We ran MS-PBEl on a (110)-oriented surface of Mg$_{3}$HfPd$_{4}$ in P4/mmm (11.5 Å slab) and found that its work function is 4.03 eV.
When a (11-20)-oriented surface of ZrCrAlC in P-6m2 (6.1 Å slab) is calculated with BLYP, the work function is 2.47 eV.
We ran PBEsol on a (110)-oriented surface of Zr$_{4}$Zn$_{3}$Al in P4/mmm (10.8 Å slab) and found that its work function is 3.90 eV.
We ran LDA on the (101) surface of γ-ZrH in P42/mmc (8.1 Å film) and found that its work function is 4.38 eV.
We ran HSE06 on the (001) surface of Nb2Sn3 in Cmce (10.6 Å film) and found that its work function is 4.22 eV.
When a (100)-oriented surface of TiPt$_{5}$ in Cmmm (9.7 Å slab) is calculated with HISS, the work function is 5.11 eV.
We ran WC on the neutral Se vacancy (site 2 of 4) in a sheet of Hf$_{3}$TiSe$_{8}$ (simulation box of 36 atoms) and found that its work function is 4.99 eV.
We ran HSE06 on a (10-10)-oriented surface of Sc$_{3}$FeGa$_{3}$Sn$_{2}$ in P-62m (12.0 Å slab) and found that its work function is 3.55 eV.
We ran r2SCAN on a (101)-oriented surface of RuRh$_{2}$Ga$_{3}$ in P4/mmm (8.5 Å slab) and found that its work function is 4.25 eV.
When the (110) surface of Zr3FeCu in C2/m (9.1 Å film) is calculated with LDA, the work function is 3.53 eV.
We ran rVV10 on a sheet of YCuMnTe3 in Cmcm (2 layers) (remark: doubtful) and found that its work function is 4.59 eV.
When a (010)-oriented surface of IrPtGe$_{2}$ in P2$_{1}$/m (7.4 Å slab) is calculated with WC, the work function is 4.75 eV.
We ran r2SCAN on substitutional Sb on the Se site (next to 3 Ta) in a sheet of TaMoSe$_{4}$ (1 in every 24 substituted) and found that its work function is 5.37 eV.
When a (001) film of LaCuIn$_{2}$ (thickness ≈ 11 Å, indices referred to the ordered cell, Al substituted for the outermost In) is calculated with v2-sregTM, the work function is 4.02 eV.
We ran PBEsol on a (100)-oriented surface of Sr$_{2}$InSn in P2$_{1}$/m (18.7 Å slab) and found that its work function is 3.10 eV.
We ran r2SCAN on a (100)-oriented surface of In$_{2}$GaTe$_{3}$ in C2/m (6.4 Å slab) and found that its work function is 4.69 eV.